DFT results

r2SCAN+rVV10 gives an adsorbed W monomer on compressively strained Pt(111) (1.5%, biaxial) (remark: the program warned about an electronic state) an energy change on exchange with a surface atom of -2.369 eV.

r2SCAN+rVV10 gives a single tungsten adatom on Cu(111) whose surface layer is a quarter Ge (remark: the adatom is metastable, as it's lower once it enters or rearranges the surface; functionals disagree on its spin; the added element's arrangement is assumed) an energy change on exchange with a surface atom of -2.826 eV.

r2SCAN+rVV10 gives a single tungsten adatom on Ta(110) whose surface layer is a quarter Au (remark: the added element's arrangement is assumed) an energy change on exchange with a surface atom of -2.076 eV.

r2SCAN+rVV10 gives a single Zr adatom on Al(110) (remark: the adatom is metastable, as it's lower once it enters or rearranges the surface) an energy change on exchange with a surface atom of -1.366 eV.